NaNpPo2 [R-3m, no. 166] by r2SCAN+rVV10 => electron effective mass m* 0.36 mₑ
FePa6Cl15 [I4/mmm] by r2SCAN+U+rVV10 => electron effective mass m* 6.70 mₑ
K3OBr [P4/mbm] by r2SCAN+rVV10 => electron effective mass m* 0.40 mₑ
Tl2TeI4Cl2 [C2/m, no. 12] by r2SCAN+rVV10 => electron effective mass m* 0.42 mₑ